First-principles data

Crystal, Space group, System, Theory, Remark, Result
Mn₂TiO₆, "P2₁, #4", -, DFT-r2SCAN, -, calculated electronic band gap 1.33 eV
Cr₂Ru₃Al (10-11) surface, "P-3m1, #164", -, DFT-r2SCAN, -, γ_surf 2.79 J/m2
Mg3Pd3Bi4, R3m, no spin, r2SCAN+rVV10, -, mass density 8.63 g/cc; E_coh per atom 3.27 eV per atom; density of states at the Fermi level 0.305 per eV per atom
Sn₃O₅Te, "P-1, #2", -, r2SCAN+rVV10, -, magnetic moment per atom 0.00 μB per atom
Rb₃UTe₄, "P2/c, #13", -, r2SCAN+rVV10, -, elastic shear modulus 9 GPa; elastic modulus (E) 24 GPa
Ge₂V₃S₆, "R-3, #148", start: HSE06, G₀W₀@HSE06, -, "E_g (G0W0/HSE06) 2.27 eV; smallest same-spin direct gap from G0W0 on top of HSE06 2.34 eV; spin splitting of the conduction band edge (HSE06+G0W0) 0.00 eV; VBM spin splitting (G0W0, HSE06 starting point) 0.00 eV"
BeB₂O₄ (102) surface, "Pna2₁, #33", -, DFT-r2SCAN, may be polar, γ_surf 1.52 J/m2
KCdAs, Pnma, -, DFT-r2SCAN, -, atomic volume 25.9 Å3/atom
Na2MgSc2Te5, P3m1, -, r2SCAN+rVV10, -, mass fraction released as Te in the first step 16.0 %
Ta3Ir3Bi2, R3m, -, r2SCAN+rVV10, -, mass density 15.86 g/cc; E_compound − E_competing phases 476 meV atom⁻¹; E_coh per atom 6.62 eV per atom; density of states at the Fermi level 0.37 per eV per atom
Zr₆MnRu₃Ga₂O₂, "Imm2, #44", -, DFT-r2SCAN, -, atomic volume 15.7 Å3/atom
Cu₂TiO₄, "P-1, #2", -, DFT-r2SCAN, -, site magnetic moment (max.) 0.58 μB; μ_0M 0.00 T; min(E_non-FM) − E_FM -78 meV per magnetic atom
CsMoO₃F (110) surface, "I-42m, #121", -, r2SCAN+rVV10, -, γ_surf 0.60 J/m2
Ag₂PdAl, "F-43m, #216", -, DFT-r2SCAN, -, mass density 9.17 g/cc; E_compound − E_competing phases 201 meV atom⁻¹; E_coh per atom 3.62 eV per atom; density of states at the Fermi level 0.30 per eV per atom
bismuth oxide, "P6₄, #172", -, DFT-r2SCAN, -, magnetic moment per atom 0.00 μB per atom
MnZn2As2, P-3m1, -, DFT-r2SCAN, -, formation energy from the elements -0.25 eV per atom
Ba₄Bi₂Te (001) surface, "I-42d, #122", -, DFT-r2SCAN, may be polar, γ_surf 0.52 J/m2
Cs₁₂Pb₁₂B₁₂Se₃₇, "P1, #1", -, r2SCAN+rVV10, -, formation energy from the elements -0.72 eV per atom
Sr₂RuO₅, "C2/c, #15", -, DFT-r2SCAN, -, mass density 5.60 g/cc; E_compound − E_competing phases -2 meV atom⁻¹; E_coh per atom 5.19 eV per atom
Pt₂Ga₂Te₅, "C2/m, #12", -, r2SCAN+rVV10, -, atomic volume 27.1 Å3/atom
Cu₂Th₂O₇, "Fd-3m, #227", -, r2SCAN+U, -, compression modulus 167 GPa
silver indium sulfide, "R-3m, #166", -, DFT-r2SCAN, -, formation energy from the elements -0.53 eV per atom
ZnSn₂Sb₂, "C2/m, #12", -, r2SCAN+rVV10, -, mass density 5.67 g/cc; E_coh per atom 2.84 eV per atom; density of states at the Fermi level 0.06 per eV per atom
ScCoAsTe, "P3m1, #156", -, DFT-r2SCAN, -, elastic shear modulus 32 GPa; elastic modulus (E) 82 GPa
LuFe₂GeC, "Cmcm, #63", -, DFT-r2SCAN, -, mass density 9.04 g/cc; E_coh per atom 5.39 eV per atom; density of states at the Fermi level 0.261 per eV per atom
CoInTeO5, P1, -, r2SCAN+U+rVV10, -, atomic volume 12.4 Å3/atom
CsV2F6, Imma, -, r2SCAN+U, -, magnetic moment per atom 0.56 μB per atom
LiRuO₃, "R-3, #148", -, DFT-HSE06, -, calculated electronic band gap 2.47 eV
HoTi₃Sn, "Pmma, #51", -, DFT-r2SCAN, -, atomic volume 21.2 Å3/atom
HgReO₃, "P4mm, #99", -, r2SCAN+rVV10, -, formation energy from the elements -1.34 eV per atom
Mo₆Co₅Si₇, "Ama2, #40", -, DFT-r2SCAN, -, atomic volume 12.1 Å3/atom
NiCoMoS₄, "R3m, #160", -, r2SCAN+rVV10, -, site magnetic moment (max.) 0.85 μB; μ_0M 0.00 T; abs((N_↑ − N_↓)/(N_↑ + N_↓)) at E_F 0.00 %; min(E_non-FM) − E_FM -14.6 meV per magnetic atom